Q: What does PBEsol ΔSCF on r²SCAN+rVV10 geometries give for an O atom (bonded to 3 Cu of the surface) of reacted O3 (split into O2 (on Cu) and O (on Cu)) on pristine Cu(111) (adsorbed at an areal density of 1.14/nm²) (remark: not checked against measurements; other products may be lower)?
A: The O 1s binding energy shift relative to O bonded to O in gas-phase O3, after adding the work function of the adsorbate-free surface is -7.84 eV.

Q: What does PBEsol give for a lone Ir atom adsorbed on Rh(111) with both in-plane lattice constants expanded by 3% (remark: the same calculation in r2SCAN+rVV10 missed its lab check on metal adatoms; functionals disagree on its spin)?
A: The Ead, free-atom reference (negative for exothermic adsorption) is -6.314 eV.